DFT results

With DFT (PBEsol), we obtain for the (11-20) surface of WP in P-6m2 (11.2 Å film) a mean nearest-neighbour distance of 2.423 Å, a slab thickness between the outermost nuclei of 10.04 Å and a minimum nearest-neighbour distance of 2.361 Å.
Calculations on a sheet of NiClI in R3m (1 layer) with rev-vdW-DF2 yield a mean nearest-neighbour distance of 2.533 Å, a height difference Δz between the highest and lowest atoms of 2.817 Å and a lattice parameter a of 3.709 Å.
Calculations on the (10-10) surface of Pb3SeTe2 in P-3m1 (7.8 Å film) with DFT (PBEsol) yield a mean nearest-neighbour distance of 2.960 Å, a slab thickness between the outermost nuclei of 6.955 Å and a minimum nearest-neighbour distance of 2.824 Å.
Calculations on a (010)-oriented TiAl2N3 surface in Pmmn, no. 59 (4.1 Å thick layer) with DFT (PBEsol) yield a mean nearest-neighbour distance of 2.020 Å, a slab thickness between the outermost nuclei of 2.131 Å and a minimum nearest-neighbour distance of 2.009 Å.
Calculations on a (10-10)-oriented cinnabar-type mercuric telluride surface (10.9 Å thick layer) with DFT (PBE) yield a mean nearest-neighbour distance of 2.758 Å, a slab thickness between the outermost nuclei of 10.43 Å and a minimum nearest-neighbour distance of 2.720 Å.
With DFT (PBEsol), we obtain for the (110) surface of chalcopyrite CuGaSe2 in I-42d (9.9 Å film) a mean nearest-neighbour distance of 2.370 Å, a slab thickness between the outermost nuclei of 8.694 Å and a minimum nearest-neighbour distance of 2.309 Å.
With DFT (PBEsol), we obtain for the (10-10) surface of CoNi2Si6 in P-3m1 (9.8 Å film) a mean nearest-neighbour distance of 2.275 Å, a slab thickness between the outermost nuclei of 8.666 Å and a minimum nearest-neighbour distance of 2.224 Å.
Calculations on a (11-20)-oriented Zn3S2Se surface in R3m, no. 160 (3.9 Å thick layer) with DFT (PBEsol) yield a mean nearest-neighbour distance of 2.263 Å, a slab thickness between the outermost nuclei of 2.500 Å and a minimum nearest-neighbour distance of 2.239 Å.
Calculations on a (10-11)-oriented hexagonal close-packed metallic rhodium surface (6.2 Å thick layer) with DFT (PBE) yield a mean nearest-neighbour distance of 2.650 Å, a slab thickness between the outermost nuclei of 4.354 Å and a minimum nearest-neighbour distance of 2.641 Å.
With rev-vdW-DF2, we obtain for an isolated sheet of GeBi2SeTe3 in R3m, no. 160 (1-layer slab) a mean nearest-neighbour distance of 2.996 Å, a height difference Δz between the highest and lowest atoms of 11.05 Å and a lattice parameter a of 4.250 Å.
With DFT (PBEsol), we obtain for the (11-20) surface of CoNiCu2Al6 in P3m1 (4.0 Å film) a mean nearest-neighbour distance of 2.409 Å, a slab thickness between the outermost nuclei of 2.254 Å and a minimum nearest-neighbour distance of 2.339 Å.
With DFT (PBEsol), we obtain for a (010)-oriented PdNiSi2 surface in P21/m, no. 11 (3.4 Å thick layer) a mean nearest-neighbour distance of 2.215 Å, a slab thickness between the outermost nuclei of 1.525 Å and a minimum nearest-neighbour distance of 2.176 Å.
Calculations on an isolated sheet of CuClBr in Cm, no. 8 (layer count 5) with PBE+D3(BJ) yield a mean nearest-neighbour distance of 2.332 Å, a height difference Δz between the highest and lowest atoms of 25.82 Å and an avg. interlayer spacing of 5.736 Å.
Calculations on the (001) surface of B20 MnSi in P213 (4.5 Å film) with DFT (PBE) yield a mean nearest-neighbour distance of 2.358 Å, a slab thickness between the outermost nuclei of 3.040 Å and a minimum nearest-neighbour distance of 2.329 Å.
With DFT (PBEsol), we obtain for a (10-10)-oriented hcp aluminum surface (4.9 Å thick layer) a mean nearest-neighbour distance of 2.737 Å, a slab thickness between the outermost nuclei of 2.463 Å and a minimum nearest-neighbour distance of 2.737 Å.
With DFT (PBEsol), we obtain for a (001) film of SnO2 (about 8 Å thick, with S for the outermost O) a mean nearest-neighbour distance of 2.129 Å, a height difference Δz between the highest and lowest atoms of 8.153 Å and a nearest-neighbor distance between a substituted site and the rest of the film of 2.410 Å.
With PBE+D3(BJ), we obtain for an isolated sheet of W3S4Se2 in Cm, no. 8 (1-layer slab) a mean nearest-neighbour distance of 2.436 Å, a height difference Δz between the highest and lowest atoms of 3.322 Å, a lattice parameter a of 3.201 Å and a unit-cell edge length b of 16.61 Å.
With DFT (PBE), we obtain for a sheet of Bi2Sb3AsSe2Te7 a mean nearest-neighbour distance of 2.951 Å, a height difference Δz between the highest and lowest atoms of 7.400 Å, a lattice parameter a of 4.252 Å, a unit-cell edge length b of 22.20 Å, a mean bond length at the Sb site for 6-fold coordination of 3.060 Å and a mean bond length at the As site for 6-fold coordination of 2.938 Å.
Calculations on a (110)-oriented zirconium titanate surface in C2/m, no. 12 (11.0 Å thick layer) with DFT (r2SCAN) yield a mean nearest-neighbour distance of 1.881 Å, a slab thickness between the outermost nuclei of 10.10 Å and a minimum nearest-neighbour distance of 1.746 Å.
Calculations on an isolated sheet of molybdenum diselenide in P21/m, no. 11 (layer count 3) with r2SCAN+D3(BJ) yield a mean nearest-neighbour distance of 2.535 Å, a height difference Δz between the highest and lowest atoms of 16.64 Å and an avg. interlayer spacing of 6.462 Å.
Calculations on a (110)-oriented HfTiSi4 surface in F222, no. 22 (4.3 Å thick layer) with DFT (PBE) yield a mean nearest-neighbour distance of 2.473 Å, a slab thickness between the outermost nuclei of 3.091 Å and a minimum nearest-neighbour distance of 2.403 Å.
Calculations on a (010)-oriented MgZn2O3 surface in Cmc21, no. 36 (17.0 Å thick layer) with DFT (PBE) yield a mean nearest-neighbour distance of 1.956 Å, a slab thickness between the outermost nuclei of 14.99 Å and a minimum nearest-neighbour distance of 1.846 Å.
With DFT (r2SCAN), we obtain for an isolated sheet of TaNb3S8 a mean nearest-neighbour distance of 2.463 Å, a height difference Δz between the highest and lowest atoms of 3.200 Å, a lattice parameter a of 6.704 Å, a mean bond length at the Ta site for 6-fold coordination of 2.469 Å and a mean bond length at the Nb site for 6-fold coordination of 2.483 Å.
Calculations on a (11-20)-oriented IrCo surface in R-3m, no. 166 (5.3 Å thick layer) with DFT (PBE) (remark: not the ground state) yield a mean nearest-neighbour distance of 2.483 Å, a slab thickness between the outermost nuclei of 3.674 Å and a minimum nearest-neighbour distance of 2.454 Å.
With DFT (PBEsol), we obtain for a (010)-oriented CoFe surface in Cmmm, no. 65 (12.0 Å thick layer) a mean nearest-neighbour distance of 2.400 Å, a slab thickness between the outermost nuclei of 10.11 Å and a minimum nearest-neighbour distance of 2.358 Å.
Calculations on the (111) surface of L12 MnPt3 in Pm-3m (8.9 Å film) with DFT (PBEsol) yield a mean nearest-neighbour distance of 2.697 Å, a slab thickness between the outermost nuclei of 6.765 Å and a minimum nearest-neighbour distance of 2.674 Å.
Calculations on a (11-20)-oriented Sn2SeTe surface in R-3m, no. 166 (8.7 Å thick layer) with DFT (PBEsol) yield a mean nearest-neighbour distance of 2.823 Å, a slab thickness between the outermost nuclei of 6.643 Å and a minimum nearest-neighbour distance of 2.772 Å.
Calculations on the (11-20) surface of Sc2GaAlN4 in P3m1 (8.3 Å film) with DFT (PBEsol) yield a mean nearest-neighbour distance of 1.936 Å, a slab thickness between the outermost nuclei of 7.014 Å and a minimum nearest-neighbour distance of 1.809 Å.
With PBE+D3(BJ), we obtain for an isolated sheet of WMoSSe3 in Cm, no. 8 (1-layer slab) a mean nearest-neighbour distance of 2.470 Å, a height difference Δz between the highest and lowest atoms of 3.410 Å, a lattice parameter a of 3.249 Å and a unit-cell edge length b of 5.626 Å.
Calculations on a (11-20)-oriented NiAl2 surface in P-3m1, no. 164 (11.1 Å thick layer) with DFT (PBEsol) yield a mean nearest-neighbour distance of 2.400 Å, a slab thickness between the outermost nuclei of 9.809 Å and a minimum nearest-neighbour distance of 2.317 Å.
Calculations on the (001) surface of rock-salt LuBi in Fm-3m (9.3 Å film) with DFT (PBE) yield a mean nearest-neighbour distance of 3.048 Å, a slab thickness between the outermost nuclei of 6.497 Å and a minimum nearest-neighbour distance of 2.980 Å.
With DFT (PBEsol), we obtain for a (110)-oriented PtNi4Al5 surface in P4/mmm, no. 123 (8.2 Å thick layer) a mean nearest-neighbour distance of 2.444 Å, a slab thickness between the outermost nuclei of 6.441 Å and a minimum nearest-neighbour distance of 2.364 Å.